Calculated properties

Formula  Symmetry  System  Method  Remark  Result
LiNbO3-type lithium tantalate  -  vanadium on the Li site  DD-RSH-CAM  this charge state isn't settled  V–O nearest-neighbour bond length for charge +1 2.12 angstrom; V off-site displacement, q = +1 0.20 angstrom; V–O nearest-neighbour bond length for charge 0 2.12 angstrom; V off-site displacement, q = 0 0.29 angstrom
gaseous Co(EtCp)(OH)  -  name: (ethylcyclopentadienyl)(hydroxo)cobalt  binary-encounter-Bethe (BEB) theory on G0W0 levels//ωB97X-D3(BJ)  not checked against measurements  k_ion (Maxwellian electrons, kBT = 2 eV) 6.9e-16 m³/s; k_ion (Maxwellian electrons, kBT = 3 eV) 4.9e-15 m³/s; k_ion (Maxwellian electrons, kBT = 5 eV) 3e-14 m³/s; k_ion (Maxwellian electrons, kBT = 10 eV) 1.5e-13 m³/s
beta-gallium oxide  C2/m  defect pair of Be on the Ga site and Zr on the Ga site, charge +1, spin 1/2, on the Ga site with 4 O at a mean 1.84 Å and the Ga site with 6 O at a mean 2.00 Å, about C1 symmetry, nucleus: Ga with 6 O at 1.91 to 2.11 Å, 2.11 Å from the atom with the most spin  hybrid DFT (HSE06)  the isotropic part lacks core polarization  gallium-69 hyperfine parameter along the principal axis of weakest coupling -44.4 MHz; middle principal value of A(⁶⁹Ga) by magnitude -44.7 MHz; ⁶⁹Ga principal hyperfine coupling constant (largest in magnitude) -46.9 MHz
thermal ALD of CoSi on Co/Si-terminated CoSi(100) from CoCp2, then Si2Cl6, then H2  -  doses: 10 Pa for 2 s then 100 Pa for 10 s then 100 Pa for 10 s, with 5 s purges  a mean-field microkinetic model on r2SCAN+rVV10//rev-vdW-DF2 (worse than guessing on published processes)  this model missed its lab check; growth from the precursor alone may be false; the model has no sink for the precursor's carbon, so any that stays limits growth; some by-products' volatility is assumed; the slab's lower magnetic state isn't used; no growth of CoSi; that may be false, as this functional puts deposition too far uphill  net Co loading per cycle at T = 200 °C 0.00 atoms/nm²; net Si loading per cycle at T = 200 °C 0.00 atoms/nm²; net Co loading per cycle at T = 300 °C 0.00 atoms/nm²; net Si loading per cycle at T = 300 °C 0.00 atoms/nm²
reaction Al(CH3CH(CH2)CH3)3* → Al(CH3CH(CH2)CH3)2* + CH3CH(CH2)CH3* on Al/Ni-terminated NiAl(110) precovered with 3.0 (EtCp) per nm²  -  1.64 nm² cell  harmonic transition-state theory on RPBE//rev-vdW-DF2  only an estimate, as no saddle converged; may be too fast, as any rise to the separated fragments isn't counted  log₁₀ of the reaction probability per gas-surface collision at 300 °C, without blocking by the layer -45.7
single Au adatom at a close-packed step on the Rh(100) surface  -  -  transition-state theory on RPBE with PBEsol's prefactor  the same calculation in r2SCAN+rVV10 missed its lab check on barriers  hop-over (roll-over) step-descent rate per path at 25 °C 1300 s⁻¹; hop-over (roll-over) step-descent rate per path at 100 °C 90000 s⁻¹; hop-over (roll-over) step-descent rate per path at 250 °C 1.2e+07 s⁻¹; hop-over (roll-over) step-descent rate per path at 400 °C 1.7e+08 s⁻¹
a-In–Ga–Zn–O with cation ratio In:Ga:Zn = 3:2:1  -  In atom (bonded to 6 O at 2.06 to 2.41 Å) (the higher in coupling of 2 such), defect-free, quenched sample 4  LAK on r2SCAN geometries  such values missed their lab check, which had only other elements; a learned potential made the glass  nuclear quadrupole interaction constant C_Q(¹¹⁵In) 231 MHz
IrAl3  P63/mmc  cleavage on the (10-10) plane, Na3As-type structure  DFT (r2SCAN)  this method missed its lab check; leaves out plastic flow and lattice trapping  minimum Griffith mode-I fracture toughness over crack-front directions 0.58 MPa m^0.5; mode I critical stress intensity factor from the Griffith criterion, maximized over crack-front directions 0.75 MPa m^0.5
pristine AlN(10-10)  -  W atom (in C6O5W; bonded to 6 C, and to Al of the surface) of reacted W(CO)6 (split into C6O5W (on Al and N) and O (on Al)), coverage 1.08 per nm²  r2SCAN on r2SCAN+rVV10 geometries  other products may be lower  initial-state Bader charge of W (no core hole) 1.54 e; net Bader charge of the core-ionized tungsten atom, core-hole charge included 1.24 e; screening electrons gained by the adsorbate with the core hole (Bader count, which overstates charge transfer) 0.31
Be-doped, O-deficient tetragonal Hf0.5Zr0.5O2 (P42/nmc) with Be on 3.12% of cation sites and compensating vacancies on 1.56% of O sites  -  clamped to the polar phase's (001) plane at -2% biaxial strain, in its own lowest orientation, one quasi-random Zr16Hf15BeO63 cell  HSE06 on r2SCAN+rVV10 geometries  the same calculation in r2SCAN+rVV10 missed its lab check  total energy difference with respect to the Pca2_1 ferroelectric film 13.7 meV per formula unit
wurtzite GaN  P63mc  Sc on Ga's site next to a vacancy of Ga, charge -1, spin 1, about Cs symmetry, nucleus: Ga with 4 N at 1.85 to 1.98 Å, 3.31 Å from the atom with the most spin, mean of 2 alike  PBEsol on HSE06 geometries  -  nuclear quadrupole coupling constant (NQCC) of gallium-69 -22.7 MHz; integrated spin magnetization in the atom's Voronoi volume 0.000 electrons
monoclinic zirconia  P21/c  Cu on the Zr site, net spin 2 μB at charge +1 and 1 μB at charge 0  hybrid DFT (HSE06)  the same atoms are lower as another defect; the host also self-traps holes; such energies were too low in their lab check  E_abs for hole photoemission to the valence band from q = +1 (vertical) 1.54 eV